Calculated properties

Q: What does HSE06 give for an As atom (bonded to 1 Si at 2.42 Å and 3 In at 2.67 to 2.74 Å; bonded to the added Si; 1.9 Å into the InAs from the interface) at an In dangling bond (backed by two As and one O) with Si in place of the In (charge +1; spin moment 1 μB; 0.1 Å into the InAs from the interface) in a stack of HfO₂/In-terminated InAs(001) (remark: one small model of the interface)?
A: The As IAO charge (ground state) is -0.26 e.